Simulation summary

We ran r2SCAN+rVV10 on the reaction SiMe(NMe2)3 → SiMe(NMe2)2* + NMe2* (SiMe(NMe2)3 = tris(dimethylamino)(methyl)silane) on amorphous Al2O3 film surface with an areal OH density of 7.2/nm² (1.11 nm² periodic slab model) (remark: one patch of a glass that a learned potential made; the slab has a lower form) and found that its Bader atomic charge of the Al atom taking part in the reaction, at the transition state is 2.58 e, its Bader atomic charge of the O atom taking part in the reaction, at the transition state is -1.50 e, its Bader atomic charge of the Si atom taking part in the reaction, at the transition state is 3.12 e and its Bader atomic charge of the N atom taking part in the reaction, at the transition state is -1.33 e.